Computed values

compound & case & method & remark & nuclear quadrupole coupling constant C_Q of ¹⁷O [MHz] \\
\hline
amorphous InGaZnO4 (cooled at 3 K/ps) & O atom (bonded to 2 In and 2 Zn; 2.86 Å from the defect) at an O vacancy holding one H (charge -1; as H on metal; the missing O was bonded to 2 In, 1 Ga and 1 Zn; nearest metals In at 1.3 Å, In at 2.1 Å, Ga at 2.3 Å, Zn at 2.7 Å and Ga at 3.4 Å) & HSE06 on r²SCAN geometries & such values missed their lab check; a learned potential made the glass; metals trap two of the electrons, and in HSE06 such forms are almost never as stable as charge +1 & 3.31 \\